Q: What does r2SCAN give for BC8 Si?
A: The interband ε2 (0.5 eV) is 4.2, the interband ε2 (0.75 eV) is 1.9, the interband ε2 (1 eV) is 1.8, the interband ε2 (1.25 eV) is 2.1, the interband ε2 (1.5 eV) is 2.3 and the interband ε2 (2 eV) is 4.3.

Task: estimate the r²SCAN+U result for GaHfMoO6 (P42nm).
Answer: field gradient Vzz (Ga) 2.98 ×10²¹ V/m², field gradient's asymmetry (Ga) 0.86, quadrupole coupling size (Ga) 12.3 MHz, highest NQR line (Ga) 6.89 MHz, field gradient Vzz (Hf) 20.1 ×10²¹ V/m² and field gradient's asymmetry (Hf) 0.46

Q: What does r2SCAN give for orthorhombic Zr2P (Pnma)?
A: The bulk modulus is 128 GPa.

Q: What does r2SCAN give for monoclinic Li2MgNpS4 (P2/m)?
A: The volume is 19.3 Å³ per atom.

Task: estimate the r²SCAN+rVV10 shifted to the HSE06 gap result for trigonal NaPbYCl6 (P-31c).
Answer: refractive index at 589 nm (across c) 1.88 and refractive index at 589 nm (along c) 1.86

Q: What does r2SCAN give for Rb2AuGaH6 (Cm)?
A: The volume is 18.2 Å³ per atom.

Task: estimate the r²SCAN + SOC result for monoclinic C5H4MnN2O5 (P21).
Answer: magnetic anisotropy constant 0.019 MJ/m³ and magnetic anisotropy energy 0.020 meV per magnetic atom

Task: estimate the r²SCAN+rVV10 result for tetragonal C16H40Br6Mg4O5 (I-4).
Answer: hole mass (in the ab plane) 1.4 m_e

Q: What does r²SCAN+U give for rhombohedral PaPu6O12 (R-3)?
A: The electrons per atom (filled shells, Pa 6d) is 1.6, the band centre from the Fermi level (filled shells, Pa 6d) is -5.49 eV, the electrons per atom (filled shells, Pa 5f) is 1.5, the band centre from the Fermi level (filled shells, Pa 5f) is -4.07 eV, the electrons per atom (filled shells, Pu 6d) is 1.2 and the band centre from the Fermi level (filled shells, Pu 6d) is -4.85 eV.

Task: estimate the HSE06 result for K2Mg3SiP4 (C222).
Answer: calculated least direct gap 2.45 eV and calculated band gap with spin-orbit coupling 1.96 eV

Task: estimate the r2SCAN result for SrCaPtGa (Amm2).
Answer: resistivity times mean free path along worst axis 44.9 ×10⁻¹⁶ Ω m²

Q: What does r²SCAN+U shifted to the HSE06 gap give for triclinic NiCo3F8 (P1)?
A: The onset of direct absorption at 1 per μm is 5.18 eV, the calculated onset above band gap is 0.29 eV, the onset of direct absorption at 10 per μm is 6.44 eV, the direct absorption at 589 nm is 0.00 per μm and the efficiency of an ideal solar cell 0.5 μm thick by direct absorption is 0.0 %.